According to MACE-MPA-0 (machine-learned potential), NiAs-type BaO [P6₃/mmc, No. 194] (-3% biaxial strain in the (11-20) plane) has a wavenumber of the lowest-lying optical phonon at the Brillouin zone centre (negative if imaginary) of 82.59 cm^-1.
According to DD-RSH-CAM, tetragonal GaIn₂F₅ [I4mm, No. 107] (+1% uniaxial strain along [110]) has a theoretical band gap of 4.55 eV.
According to PET-OMat-S+D3(BJ) (machine-learned potential), trigonal ScLi₂NaP₂ [P3̄m1, No. 164] has a Hill-averaged shear modulus GH of 51.41 GPa, a VRH Young's modulus of 116.3 GPa, a second-order elastic constant C11 of 150.6 GPa, a second-order elastic constant C12 of 26.66 GPa, a second-order elastic constant C13 of 25.41 GPa and a second-order elastic constant C33 of 60.30 GPa.
According to PET-OMat-S (machine-learned potential), rhombohedral Bi₃Cd₂Mg₂K [R3̄m, No. 166] has a wavenumber of the lowest-lying optical phonon at the Brillouin zone centre (negative if imaginary) of 22.16 cm^-1.